Task: estimate the DFT (r2SCAN) result for Sr3Ag2Au9 (Immm).
Answer: R at λ = 450 nm 45 %, R at λ = 550 nm 55 %, R at λ = 633 nm 67 % and R at λ = 650 nm 68 %

Task: estimate the r2SCAN+rVV10 result for C₁₅H₁₈N₂ (P-1).
Answer: average Bader charge of C 0.11 e, average Bader charge of H 0.06 e and average Bader charge of N -1.34 e

Task: estimate the DFT (r2SCAN) result for BaPd₄O₈ (R-3m).
Answer: magnetization M 0.0 μ_B/atom

Task: estimate the DFT (r2SCAN) result for Nb₃Mn₂Ru (P4/mmm).
Answer: elastic stiffness constant C11 411 GPa, elastic stiffness constant C12 150 GPa, elastic stiffness constant C13 154 GPa, elastic stiffness constant C33 417 GPa, elastic stiffness constant C44 75.3 GPa and elastic stiffness constant C66 78.8 GPa

Task: estimate the DFT (r2SCAN) result for GaAl₁₄Ge (Amm2).
Answer: average Bader charge of Ga -0.66 e, average Bader charge of Al 0.13 e and average Bader charge of Ge -1.14 e

Task: estimate the DFT (r2SCAN) result for Y₂Zn₃Sn₃ (Pmmm).
Answer: bulk modulus K 67 GPa

Q: What does DFT (r2SCAN) give for Ca₂ScTaN₄ (P2/m)?
A: The Pugh's ductility index (B/G) is 1.31, the longitudinal sound velocity v_L is 7.81 km/s, the shear wave velocity is 4.81 km/s, the average elastic wave velocity v_m is 5.30 km/s, the characteristic Debye temperature Θ is 681 K and the minimum lattice thermal conductivity is 1.8 W m-1 K-1.

Task: estimate the DFT (r2SCAN) result for Sc₂Pt₉Bi (P4/mmm).
Answer: wavelength of the dip in R(λ) 740 nm and R_min at the reflectivity dip 55 %

Q: What does r2SCAN+rVV10 give for CH₃Cl₃Sn (Pnma)?
A: The formation energy from the elements is -0.7 eV per atom.

Q: What does r2SCAN shifted to the HSE06 gap give for K₂Cd₃O₄ (C2/c)?
A: The static index of refraction (electronic only) is 1.97, the high-frequency relative permittivity is 3.90, the 589 nm refractive index is 2.22, the birefringence in the long-wavelength limit is 0.026, the birefringence Δn at 589 nm is 0.161 and the photon energy at which the direct absorption coefficient reaches 1 μm⁻¹ is 2.14 eV.

Task: estimate the DFT (r2SCAN) result for Lu₂PoO₂ (I4/mmm).
Answer: calculated band gap 0.6 eV

Q: What does DFT (r2SCAN) give for CaZr4Pd5 (P4/mmm)?
A: The formation energy from the elements is -0.6 eV per atom.

Task: estimate the r2SCAN+U result for TmNi₂SbO₆ (R3).
Answer: d_NN(Sb–O) 1.98 angstrom, d_NN(Ni–O) 2.03 angstrom and d_NN(Tm–O) 2.15 angstrom

Q: What does DFT (r2SCAN) give for Mg₈Sb (I4/mmm)?
A: The free-carrier plasma energy without interband screening is 6.20 eV, the minimum unscreened plasma energy over polarizations is 5.97 eV, the lowest bulk plasmon energy is 11.84 eV, the negative of the ratio of the real to the imaginary part of the permittivity at 633 nm is 1.9, the total solar absorptance of an opaque surface is 16 % and the T_vis of a 10 nm film is 24 %.

Q: What does DFT (r2SCAN) give for CaMgIn (Pnma)?
A: The imaginary part of the interband dielectric function at 3 eV is 8.2 and the imaginary part of the interband dielectric function at 5 eV is 4.3.

Q: What does DFT (r2SCAN) give for ZrCoAl (Pnma)?
A: The ρ × λ (worst axis) is 22.0 ×10⁻¹⁶ Ω m².

Task: estimate the r2SCAN shifted to the HSE06 gap result for Na₂S₅ (Pba2).
Answer: refractive index for 589 nm light polarised parallel to the a-axis 2.47, b-axis refractive index at 589 nm 2.37 and refractive index at 589 nm for light polarized along c 2.03

Q: What does DFT (r2SCAN) give for BaMg₂AgZn (I4mm)?
A: The formation energy from the elements is -0.2 eV per atom.

Task: estimate the DFT (r2SCAN) result for EuCo2Si2 (I4/mmm).
Answer: shear modulus G 88.0 GPa, elastic modulus 209 GPa, Poisson coefficient 0.19, theoretical density 7.09 g/cm3, K 108 GPa and universal anisotropy factor A_U 0.67

Task: estimate the DFT (r2SCAN) result for Sc₅PtGa₄ (P4/mmm).
Answer: volume-normalized absorption cross section of a small nanosphere in water (400–700 nm) 15 μm²/μm³ and volume-normalized absorption cross section of a small nanosphere in water (700–1350 nm) 3.9 μm²/μm³

Task: estimate the DFT (r2SCAN) result for LiRuTeO₆ (P4₂nm).
Answer: formation energy from the elements -1.3 eV per atom

Task: estimate the r2SCAN+rVV10 result for Na4Sc3CrTe8 (R-3m).
Answer: electron occupation of the 3d subshell per scandium atom 1.7, electron occupation of the 3d subshell per chromium atom 4.8, Cr 3d-band center vs. VBM (occupied states) -2.34 eV, electron occupation of the 5s subshell per tellurium atom 1.8, Te 5s-band center vs. VBM (occupied states) -10.80 eV and electron occupation of the 5p subshell per tellurium atom 4.8

Q: What does DFT (r2SCAN) give for LiTiIrSi (F-43m)?
A: The calculated smallest valence-to-conduction band separation at the same k-point is 1.90 eV and the calculated band gap including spin-orbit coupling is 1.18 eV.

Task: estimate the hybrid DFT (HSE06) result for Ba3CoSn2O9 (P-3m1).
Answer: size of the largest magnetic moment inside any cobalt atomic sphere 3.33 μB and size of the largest magnetic moment inside any oxygen atomic sphere 0.21 μB

Task: estimate the DFT (r2SCAN) result for HfCoBC (P4/nmm).
Answer: K 251 GPa

Q: What does r2SCAN+SOC give for BaCd₂(AsO₄)₂ (R-3)?
A: The spin-orbit-induced spin splitting in the valence band is 0.00 meV, the valence-band spin-splitting coefficient α is 0.00 eV Å, the CB spin splitting is 0.00 meV and the spin-splitting strength α in the conduction band is 0.00 eV Å.

Task: estimate the r2SCAN+rVV10 result for C₁₁H₁₆O₃ (C222₁).
Answer: elastic stiffness constant C11 27.0 GPa, elastic stiffness constant C12 9.0 GPa, elastic stiffness constant C13 6.0 GPa, elastic stiffness constant C22 23.9 GPa, elastic stiffness constant C23 9.5 GPa and elastic stiffness constant C33 26.5 GPa

Task: estimate the DFT (r2SCAN) result for Sr₅Pd₂In (I4/mcm).
Answer: bulk modulus K 30 GPa

Q: What does DFT (r2SCAN) give for Pr₃Tl₅ (Cmcm)?
A: The ⟨V_Bader⟩(Pr) is 24.0 Å³ and the ⟨V_Bader⟩(Tl) is 32.0 Å³.

Q: What does r2SCAN+U give for PbNiTeO6 (P-31c)?
A: The convex hull distance ΔE_hull is 86 meV/atom, the theoretical density is 7.57 g/cm3 and the formation energy with SOC is -1.047 eV per atom.

Task: estimate the DFT (r2SCAN) result for IrGeAs (P2₁/c).
Answer: d_NN(Ir–Ge) 2.46 angstrom and d_NN(Ge–As) 2.49 angstrom

Task: estimate the DFT (r2SCAN) result for LiNbFeGe (F-43m).
Answer: conduction-band effective mass 0.41 m0